{"compound": "(101)-oriented LaZn2Al2 surface", "space_group": "I4/mmm, No. 139", "system": "Zn-terminated, with Al beneath", "method": "r2SCAN", "surface energy [J m-2]": 1.42}